| Crystal | Symmetry | Functional | Result |
|---|---|---|---|
| orthorhombic CaLaZn4 | Imm2 | LDA (VWN) | density of states N(E) averaged over approximately E_F ± 0.2 eV 0.758 states/eV per atom |
| Nb2W3C2N3 | P-6m2 | r²SCAN | E_form -0.55 eV per atom |
| monoclinic LaScGe2O7 | C2 | SevenNet-0+D3(BJ) (machine-learned potential) | B_0 111 GPa |
| Hf3TiCN3 | I4mm | GGA-PBEsol | B_0 271 GPa |